Simulation summary

| Compound | Space group | Method | Absorption cross section per unit volume of a small sphere in water from 400 to 700 nm [μm²/μm³] | Absorption cross section per unit volume of a small sphere in water from 700 to 1350 nm [μm²/μm³] |
|---|---|---|---|---|
| AlMg$_{3}$Pd$_{3}$ | R$\bar{3}$m, no. 166 | r2SCAN meta-GGA | 34 | 2.7 |
| La$_{2}$P$_{3}$Y | I4/mmm, no. 139 | r2SCAN+rVV10 | 11 | 4.6 |
| CTi$_{3}$Zn | C2/m, no. 12 | r2SCAN meta-GGA | 15 | 5.3 |
| ThMg2 | Fd-3m | r2SCAN meta-GGA | 16 | 3.7 |